With PET-MAD-S 1.6 (machine-learned potential), we obtain for CrV₂Nb₃ (space group Cmmm, orthorhombic) (+3.6% biaxial strain in the (001) plane, other dimensions held) a lowest optical phonon frequency at Γ (imaginary shown as negative) of 119.7 cm^-1. With DFT (r2SCAN), we obtain for Ta₂SrS₅O (space group Cm, monoclinic) (+2% uniaxial strain along [001]) an E(ε) − E(0) of 1.112 meV/atom and a uniaxial stress σ (positive in tension) of 0.809 GPa. Calculations on Sr2PtAuZn2Si4 (space group C222) with DFT-LDA (remark: doubtful: it includes the strain energy of another functional's geometry) yield a formation energy from the elements of -0.59 eV/atom. With DFT (r2SCAN), we obtain for Sc2SnSb (space group R-3m) a DOS within ~0.2 eV of EF of 0.423 states/eV per atom and an average electron speed at the Fermi level of 5.641 10⁵ m/s.